Simulation summary

cubic HfTiIr6 intermetallic (space group Fm-3m, cubic) / r²SCAN / density of states within about 0.2 eV of the Fermi level 0.708 states/eV per atom
HfZrSnTe6 (space group P3m1), -0.8% biaxial strain in the (11-20) plane / HSE / density of states within about 0.2 eV of the Fermi level 0.124 states/eV per atom
monoclinic magnesium manganese sulfide (Mg5MnS6) (space group C2/m, monoclinic) / DFT-LDA / computed band gap 1.2 eV
trigonal GaB5P6 (space group P3m1, trigonal), +1.5% biaxial strain in the (10-10) plane / GGA-PBEsol / density of states within about 0.4 eV of the Fermi level 0.113 states/eV per atom / energy relative to the unstrained cell 5.899 meV/atom / mean in-plane stress, positive in tension 5.011 GPa
trigonal tungsten titanium molybdenum telluride (W2TiMoTe8) (space group P3m1, trigonal), +0.8% uniaxial strain along [1-100] / rev-vdW-DF2 / density of states within about 0.4 eV of the Fermi level 0.318 states/eV per atom / energy relative to the unstrained cell 0.405 meV/atom / uniaxial stress, positive in tension 0.714 GPa
cubic Ga2V12SiGe (space group Fm-3, cubic) / vdW-DF2 / density of states within about 0.4 eV of the Fermi level 1.406 states/eV per atom
monoclinic Hg2Mn4SeTe5 (space group Cm, monoclinic) / GGA-PBEsol / volume 31 Å³ per atom
tetragonal tungsten boride (W2B) (space group I4/mcm, tetragonal) / r2SCAN+SOC / density of states within about 0.2 eV of the Fermi level 0.518 states/eV per atom
delta-Sb2Te, -1.5% uniaxial strain along [11-20] / HSE06+D3(BJ) / volume 29 Å³ per atom
monoclinic As2SO2 (space group C2, monoclinic), +4.5% biaxial strain in the (001) plane / rev-vdW-DF2 / mean electron mass 0.85 electron masses
ZrSn3S5Te3 (space group P3m1) / mBEEF (remark: doubtful: it includes the strain energy of another functional's geometry) / energy of formation -0.5 eV per atom
trigonal Al3InAs2Sb2 (space group P3m1, trigonal) / GGA-PBEsol / energy of formation -0.2 eV per atom
cubic W3Pb intermetallic (space group Pm-3n, cubic), on the lattice of W3Ge / r²SCAN / computed band gap 0.0 eV
LiCrO2 (space group C2/m) / r²SCAN / net moment 0.0 μB per atom
gamma′-AlNi3, +1% biaxial strain in the (001) plane / EAM (force field) / energy relative to the unstrained cell 1.010 meV/atom / mean in-plane stress, positive in tension 1.233 GPa
tetragonal strontium magnesium silicide (Sr2Mg5Si3) (space group P4mm, tetragonal) / r²SCAN / lattice constant a 4.489 Å / lattice constant c 11.88 Å / density 2.643 g/cm³ / mean distance to the nearest neighbour 2.799 Å